Computed values

α-cristobalite SiO2(101) with 4.9 Cl per nm², reaction Mo(PhEt)2 → Mo(PhEt)* + PhEt (Mo(PhEt)2 = bis(ethylbenzene)molybdenum), 1.63 nm² cell, gas at 10 Pa; transition-state theory on rev-vdW-DF2//r2SCAN+rVV10 (remark: this method missed its lab check on sticking probabilities; a higher saddle may lie on the way; a lower path may exist; an upper limit); log10 of the net rate per site in s⁻¹, ignoring competing reactions (150 °C): -25.6; log10 of the net rate per site in s⁻¹, ignoring competing reactions (250 °C): -20.9; log10 of the net rate per site in s⁻¹, ignoring competing reactions (350 °C): -17.6; log10 of the net rate per site in s⁻¹, ignoring competing reactions (450 °C): -15.2
W(110), with half a layer of O in threefold hollows (2×1), reaction RuCp2 → C10H9Ru* + H* (by C-H scission, with the H going to the surface's O; RuCp2 = bis(cyclopentadienyl)ruthenium), 1.13 nm² cell, gas at 10 Pa; transition-state theory on rev-vdW-DF2//r2SCAN+rVV10 (remark: this method missed its lab check on sticking probabilities; the product can fall back, so it assumes a further step that takes 1 s; with estimated vibrations); log10 of the net rate per site in s⁻¹, ignoring competing reactions (150 °C): -9.8; log10 of the net rate per site in s⁻¹, ignoring competing reactions (250 °C): -10.4; log10 of the net rate per site in s⁻¹, ignoring competing reactions (350 °C): -10.8; log10 of the net rate per site in s⁻¹, ignoring competing reactions (450 °C): -11.1
amorphous HfO2 surface with an OH density of 6.7 nm⁻², reaction O-[C3H9Si]* + ZnEt2 → O-ZnEt* + [C3H9Si]Et (ZnEt2 = diethylzinc) at a full inhibitor layer of (dimethylamino)trimethylsilane (bound by SiMe3(NMe2) + H* → SiC3H9* + C2H7N; 2.5 per nm²), less one molecule per cell,, 1.19 nm² cell, gas at 10 Pa; transition-state theory on r2SCAN+rVV10 (remark: not checked against measurements; one patch of a glass that a learned potential made; with estimated vibrations); log10 of the net rate per site in s⁻¹, ignoring competing reactions (150 °C): -13.6; log10 of the net rate per site in s⁻¹, ignoring competing reactions (250 °C): -11.2; log10 of the net rate per site in s⁻¹, ignoring competing reactions (350 °C): -9.5
bare Cu(111), reaction AlHMe2 → AlMe2* + H* (AlHMe2 = hydridodimethylaluminium) at a full inhibitor layer of butanethiol (bound by BuSH → C4H9S* + ½ H2; 6.1 per nm²), 1.48 nm² cell, gas at 10 Pa; transition-state theory on optB88-vdW//r2SCAN+rVV10 (remark: not checked against measurements; assumes that the H is carried off; from a constrained structure, not a true saddle; the top may be a constrained point on the way into the layer; with estimated vibrations); log10 of the net rate per site in s⁻¹, ignoring competing reactions (150 °C): -23.9; log10 of the net rate per site in s⁻¹, ignoring competing reactions (250 °C): -19.2; log10 of the net rate per site in s⁻¹, ignoring competing reactions (350 °C): -16.0
clean (0001) facet of Ru, reaction Ru(EtCp)2 → C14H17Ru* + H* (by C-H scission; Ru(EtCp)2 = bis(ethylcyclopentadienyl)ruthenium) at a full inhibitor layer of butyl(dimethylamino)dimethylsilane (bound by SiMe2(nBu)(NMe2) → SiC8H20N* + ½ H2; 1.9 per nm²), less one molecule per cell,, 1.57 nm² cell, gas at 10 Pa; transition-state theory on optB88-vdW//r2SCAN+rVV10 (remark: not checked against measurements; an unconfirmed saddle; the inhibitors move aside, over an unknown barrier; with estimated vibrations); log10 of the net rate per site in s⁻¹, ignoring competing reactions (150 °C): 1.7; log10 of the net rate per site in s⁻¹, ignoring competing reactions (250 °C): 2.1; log10 of the net rate per site in s⁻¹, ignoring competing reactions (350 °C): 1.6
TiN(111) with a full layer of O in the places of the next N, and H on one O in three, carrying the product of O-H* + MoOF4 → O-MoOF3* + HF, reaction MoOF3* + H2 → MoHF3(OH)*, 0.93 nm² cell, gas at 10 Pa; transition-state theory on r2SCAN+rVV10 (remark: not checked against measurements; the product can fall back, so it assumes a further step that takes 1 s; with estimated vibrations); log10 of the net rate per site in s⁻¹, ignoring competing reactions (150 °C): -17.8; log10 of the net rate per site in s⁻¹, ignoring competing reactions (250 °C): -16.6; log10 of the net rate per site in s⁻¹, ignoring competing reactions (350 °C): -15.8; log10 of the net rate per site in s⁻¹, ignoring competing reactions (450 °C): -15.2